Computed values

Q: What does DFT (r2SCAN) give for PtPd3Si3Ge (space group Cc, no. 9)?
A: The mean distance from Si to its 8 nearest neighbours is 2.611 Å and the mean distance from Ge to its 8 nearest neighbours is 2.618 Å.